Calculated properties

At the RPBE level, Sn at the Σ5 (001) twist grain boundary in bcc Mo (one solute atom per 0.99 nm²) (remark: only its sign in r2SCAN was checked against measurements) shows a Rice-Wang change in the work of separation per solute atom (negative if embrittling) (solute at its most stable site on either fracture surface) of -1.90 eV.
According to ωB97M-V//r2SCAN+rVV10, the reaction O-H* + Ru(tmm)(CO)3 → O-Ru(CO)3(tmm·H)* (Ru(tmm)(CO)3 = tricarbonyl(trimethylenemethane)ruthenium) at a full inhibitor layer of (tert-butyl)(dimethylamino)dimethylsilane (bound by SiMe2(tBu)(NMe2) + H* → SiC6H15* + C2H7N; 2.1 per nm²) on amorphous SiO2 with 4.1 OH/nm² (in-plane cell area 1.45 nm²) (remark: not checked against measurements; from a constrained structure, not a true saddle; one patch of a glass that a learned potential made; the slab has a lower form) has a transition-state energy (relative to the separated reactants) of 1.12 eV, an activation barrier (from the adsorbed state) of 1.86 eV and a shift of the transition-state energy by the inhibitor (inhibited less uninhibited surface, each at its best site) of 0.99 eV.
According to r2SCAN+rVV10, a surface Ir atom (bonded to 9 Ir, and to Cl of the adsorbate; 0.1 Å above the adsorbate-free surface's top heavy atom; one of 3 alike) beside intact adsorbed SiCl4 on adsorbate-free Ir(111) (adsorption density 0.98 nm⁻²) (remark: at best metastable, as a reacted form is lower) has a shortest bond length Ir-Ir of 2.71 Å, a longest bond length Ir-Ir of 2.74 Å and a bond length Ir-Cl (to the adsorbate) of 2.42 Å.
At the r2SCAN level, fluorine substituting for oxygen in amorphous InGaZnO4 (Fermi level at the conduction band edge, reference states ½F2 and ½O2, oxygen site with original nearest neighbors Zn (1.96 Å) and In (2.03, 2.08 Å)) (remark: a learned potential made the glass; not checked against measurements; one site in one model) shows a formation energy (charge +1) of -0.98 eV.
At the r2SCAN level, a Ga atom (bonded to 5 O; 3.83 Å from the defect) at an O vacancy holding two H (charge +2; as one H on metal and a hydroxyl; the missing O was bonded to 4 In; nearest metals In at 2.1 Å, In at 2.2 Å, In at 2.3 Å, In at 2.6 Å and In at 3.6 Å) in In-Ga-O in the amorphous phase (In:Ga at. ratio 2:1) (remark: such values missed their lab check; a learned potential made the glass; the sign means little, as η is near 1) shows a quadrupole coupling C_Q of ⁷¹Ga of 6.4 MHz and a field-gradient asymmetry η of 0.94.
At the PBE0-D3(BJ) level, the gas-phase reaction SnMe3Et → SnHMe3 + C2H4 (remark: not checked against measurements) shows an activation enthalpy at 298 K (one step) of 322.4 kJ/mol and an activation entropy at 298 K and 1 bar (one step) of -10 J/(mol K).
According to transition-state theory with Eckart tunneling on r2SCAN-D4//ωB97X-D3(BJ), the gas-phase oxidative-addition pathway from RhCl(CO)2 + N2H4 to Rh(NH2)2Cl(CO)2 (remark: the same calculation in ωB97M-V missed its lab check on rates; spin-contaminated; may be far slower at low pressure; the pair may be trapped as a complex) has a log10 of the rate constant in cm³ molecule⁻¹ s⁻¹ (100 °C, high-pressure limit) of -17.1, a log10 of the rate constant in cm³ molecule⁻¹ s⁻¹ (200 °C, high-pressure limit) of -16.5, a log10 of the rate constant in cm³ molecule⁻¹ s⁻¹ (300 °C, high-pressure limit) of -16.1 and a log10 of the rate constant in cm³ molecule⁻¹ s⁻¹ (400 °C, high-pressure limit) of -15.8.
At the r2SCAN+rVV10//rev-vdW-DF2 level, CpH adsorbed on Ru(10-15) (remark: the same calculation in rev-vdW-DF2 missed its lab check on binding energies) shows a harmonic free energy of adsorption at 10 Pa (200 °C) of -1.85 eV, a harmonic free energy of adsorption at 10 Pa (300 °C) of -1.58 eV and a harmonic free energy of adsorption at 10 Pa (400 °C) of -1.31 eV.